1. Cs$_{9}$AlTe$_{2}$F$_{8}$ (P$\bar{3}$m1, trigonal): HSE06 hybrid DFT magnetization M 0.0 μB/atom
2. Li$_{3}$Zn$_{4}$NbS$_{8}$ (P$\bar{4}$, tetragonal), (0 0 1) slab: r2SCAN meta-GGA γ$_{surf}$ 0.5 J m-2
3. Zn$_{3}$(BO$_{3}$)$_{2}$ (P$\bar{1}$, triclinic): r2SCAN meta-GGA E$_{form}$ -2.1 eV atom⁻¹
4. LuY$_{9}$Co$_{8}$Al$_{6}$ (Pm, monoclinic), (0 0 1) slab: r2SCAN meta-GGA γ$_{surf}$ 1.1 J m-2